Calculated properties

Within HSE06 on r²SCAN geometries, an O atom (bonded to 2 In, 1 Ga and 1 Zn; 3.29 Å from the defect) at an O vacancy holding one H (charge +1; as H on metal; the missing O was bonded to 1 In, 1 Ga and 1 Zn; nearest metals Zn at 1.9 Å, In at 2.2 Å, Zn at 2.7 Å, Ga at 2.9 Å and In at 3.2 Å) in a-InGaZnO4 (low density, 5.24 g/cc) (remark: such values missed their lab check; a learned potential made the glass) is found to have a quadrupole coupling C_Q of ¹⁷O of -2.85 MHz.